{"compound": "CsHgInBr4", "space_group": "C2/m", "method": "r2SCAN+rVV10", "In NQCC (absolute value) [MHz]": 76.2, "highest In NQR frequency [MHz]": 12.6}
{"compound": "La2BiS", "space_group": "R-3m", "method": "r2SCAN+rVV10", "Bi NQCC (absolute value) [MHz]": 31.5, "highest Bi NQR frequency [MHz]": 5.25, "Vzz at the S nucleus [×10²¹ V/m²]": -1.21, "quadrupole asymmetry parameter for sulfur": 0.00, "S NQCC (absolute value) [MHz]": 2.03, "highest S NQR frequency [MHz]": 1.02}
{"compound": "Zr2Ni2Cu2GaAl", "space_group": "P-4m2", "method": "DFT (r2SCAN)", "Cu NQCC (absolute value) [MHz]": 1.96, "highest Cu NQR frequency [MHz]": 1.12, "Vzz at the Ga nucleus [×10²¹ V/m²]": 0.26, "quadrupole asymmetry parameter for gallium": 0.00, "Ga NQCC (absolute value) [MHz]": 1.09, "highest Ga NQR frequency [MHz]": 0.544}
{"compound": "CaAg3In2", "space_group": "Cmcm", "method": "DFT (r2SCAN)", "In NQCC (absolute value) [MHz]": 133, "highest In NQR frequency [MHz]": 20.5}
{"compound": "Ba2OBr2", "space_group": "Ibam", "method": "r2SCAN+rVV10", "O NQCC (absolute value) [MHz]": 0.533, "highest O NQR frequency [MHz]": 0.158, "Vzz at the Br nucleus [×10²¹ V/m²]": 3.87, "quadrupole asymmetry parameter for bromine": 0.01, "Br NQCC (absolute value) [MHz]": 28.9, "highest Br NQR frequency [MHz]": 14.4}
{"compound": "HfZrIn2", "space_group": "Cmmm", "method": "DFT (r2SCAN)", "Zr NQCC (absolute value) [MHz]": 22.3, "highest Zr NQR frequency [MHz]": 6.65, "Vzz at the In nucleus [×10²¹ V/m²]": -14.4, "quadrupole asymmetry parameter for indium": 0.01, "In NQCC (absolute value) [MHz]": 270, "highest In NQR frequency [MHz]": 44.9}
{"compound": "BaCuAgSb2", "space_group": "I-4m2", "method": "r2SCAN+rVV10", "Sb NQCC (absolute value) [MHz]": 396, "highest Sb NQR frequency [MHz]": 119}
{"compound": "Hf4ZnGaC2", "space_group": "P-6m2", "method": "DFT (r2SCAN)", "Ga NQCC (absolute value) [MHz]": 69.1, "highest Ga NQR frequency [MHz]": 34.5, "Vzz at the C nucleus [×10²¹ V/m²]": 0.24, "quadrupole asymmetry parameter for carbon": 0.00}
{"compound": "Sc2GaN", "space_group": "R-3m", "method": "DFT (r2SCAN)", "Ga NQCC (absolute value) [MHz]": 75.5, "highest Ga NQR frequency [MHz]": 37.7, "Vzz at the N nucleus [×10²¹ V/m²]": 0.17, "quadrupole asymmetry parameter for nitrogen": 0.00, "N NQCC (absolute value) [MHz]": 0.084, "highest N NQR frequency [MHz]": 0.063}
{"compound": "Pd2AuAl2", "space_group": "P4/mbm", "method": "DFT (r2SCAN)", "Al NQCC (absolute value) [MHz]": 8.72, "highest Al NQR frequency [MHz]": 2.37}
{"compound": "Sr2IrPtN", "space_group": "P4/mmm", "method": "DFT (r2SCAN)", "N NQCC (absolute value) [MHz]": 2.37, "highest N NQR frequency [MHz]": 1.77}
{"compound": "CaCuGe", "space_group": "P-6m2", "method": "DFT (r2SCAN)", "Cu NQCC (absolute value) [MHz]": 48.3, "highest Cu NQR frequency [MHz]": 24.2, "Vzz at the Ge nucleus [×10²¹ V/m²]": 12.4, "quadrupole asymmetry parameter for germanium": 0.00, "Ge NQCC (absolute value) [MHz]": 58.9, "highest Ge NQR frequency [MHz]": 9.82}
{"compound": "ScCu3Zn2", "space_group": "P63/mmc", "method": "DFT (r2SCAN)", "Zn NQCC (absolute value) [MHz]": 11.3, "highest Zn NQR frequency [MHz]": 3.39}
{"compound": "La2Rh3PdSi4", "space_group": "P-4m2", "method": "DFT (r2SCAN)", "Pd NQCC (absolute value) [MHz]": 69.2, "highest Pd NQR frequency [MHz]": 20.8}
{"compound": "TlAtO3", "space_group": "R3m", "method": "DFT (r2SCAN)", "O NQCC (absolute value) [MHz]": 7.96, "highest O NQR frequency [MHz]": 2.39}
{"compound": "Gd(C2O4)Cl·3H2O", "space_group": "P21/c", "method": "r2SCAN+rVV10", "Cl NQCC (absolute value) [MHz]": 1.74, "highest Cl NQR frequency [MHz]": 0.993}